LDA gives the (110) surface of FePtNi2 (Pmmm) (6.2 Å film) a γ_surf of 2.25 J m-2.
r2SCAN+D3(BJ) gives a sheet of monoclinic LiAuI₄ (P2₁/c) (2 layers) an electron affinity of 5.52 eV.
vdW-DF2 predicts that trigonal CrPtSe₄ (P3̄m1) has a DOS within ~0.4 eV of E_F of 0.352 states/eV per atom, a spin polarization around the Fermi energy of 46.26 % and a largest atomic spin magnetic moment of 2.747 Bohr magnetons.
PBE predicts that a neutral Sn vacancy in Zn2SnSiO6 (R3) (40-atom cell, from the pure elements) has a defect formation energy of 8.40 eV.
PBEsol predicts that Mg2CdZn3O6 (Cm) has a theoretical E_g of 1.06 eV.
LDA gives trigonal HfMoCN (P3m1) a DOS within ~0.2 eV of E_F of 0.350 states/eV per atom and an average band velocity magnitude at E_F of 3.622 10⁵ m/s.
r2SCAN gives a neutral Ga-on-B antisite (site 2 of 5) in Lu2AlGaB8 (Amm2) (24-atom cell) a mean outward relaxation of the nearest neighbours around the defect of 0.211 Å and a max. displacement of host atoms of 0.257 Å.
LDA gives trigonal ordered Al₀.₂₅Ga₀.₇₅Se₀.₂₅S₀.₇₅ (P3m1) a theoretical E_g of 1.27 eV.
GLLB-SC predicts that monoclinic Al₆P₃Sb₂As (C2) has a theoretical E_g of 1.61 eV.
PBE gives the (100) surface of PdPb2Sn2 (P2/c) (18.1 Å film) an E_vac − E_F of 3.85 eV.
PBEsol gives the (001) surface of ZrSi2 (Cmcm) (7.3 Å film) a γ_surf of 1.75 J m-2.
PBE gives HfZr2TiO8 (Fmm2) a theoretical maximum gap around the Fermi energy of 3.411 eV and a theoretical HOMO-LUMO energy gap ΔE_HL of 3.411 eV.
PBEsol gives rhombohedral ordered CdTe₀.₃₇₅S₀.₁₂₅Se₀.₅ (R3m) a volume of 29.9 Å³ per atom.
r2SCAN predicts that cubic KPb₂ (Fd3̄m) (remark: doubtful: the k-mesh, or the interpolation on it, may be too coarse) has a volumetric mass density of 7.199 g/cm3, a mean nearest-neighbour distance of 3.523 Å, an a-axis lattice constant of 9.424 Å and a mean separation ⟨d⟩ between lead and its 6 closest neighbors of 3.332 Å.
PBE+D3(BJ) gives trigonal ordered InSe₀.₇₅S₀.₂₅ (P3m1) a theoretical maximum gap around the Fermi energy of 0.475 eV and a theoretical HOMO-LUMO energy gap ΔE_HL of 0.475 eV.
r2SCAN predicts that the (001) monoclinic FeTi₂S₄ surface (C2/m) (15.0 Å film) (remark: doubtful) has an E_vac − E_F of 5.04 eV.
PBEsol gives the (112̄0) trigonal AuCuSn₂ surface (P3̄m1) (4.2 Å film) a mean nearest-neighbour distance of 2.605 Å, a slab thickness between the outermost nuclei of 2.276 Å and a shortest interatomic distance of 2.598 Å.
PBE gives a Sb atom occupying a Te lattice site (SbTe) (site 2 of 3) in monoclinic ordered Cd₀.₇₅Hg₀.₂₅S₀.₂₅Te₀.₇₅ (Pm) (1 in 12) (remark: doubtful) a total magnetic moment per cell of 0.000 Bohr magnetons and a largest atomic spin magnetic moment of 0.000 Bohr magnetons.
PW91 predicts that the (112̄0) hexagonal BaSi₂ surface (P6/mmm) (4.1 Å film) has a DOS within ~0.2 eV of E_F of 0.387 states/eV per atom.
PBEsol predicts that a Ge atom occupying a P lattice site (GeP) in orthorhombic ordered AlP₀.₂₅Sb₀.₇₅ (Pmm2) (under +2% of biaxial strain in the (001) plane, 1 in 4) has a substitutional energy of 1.33 eV.
PBEsol predicts that a Ga atom occupying a Si lattice site (GaSi) (next to 2 Nb, 6 Si and 4 Ta) in orthorhombic ordered Nb₀.₅Ta₀.₅Si (Pmm2) (6.25% Ga) has a DOS within ~0.4 eV of E_F of 0.425 states/eV per atom.
PW91 predicts that tetragonal ordered W₀.₅Mo₀.₅Ge₀.₅Si₁.₅ (P4mm) has a DOS within ~0.4 eV of E_F of 0.140 states/eV per atom.
r2SCAN gives the (112̄0) trigonal CaGaGeH surface (P3m1) (8.3 Å film) a γ_surf of 0.86 J m-2.
SCAN predicts that tetragonal SrPbHfTiO₆ (I4̄) (remark: doubtful: it includes the strain energy of another functional's geometry) has an energy of mixing ΔE_mix (reference states: Sr₂HfTiO₆ and Pb₂HfTiO₆, both in space group I4/m) of -0.910 meV atom⁻¹.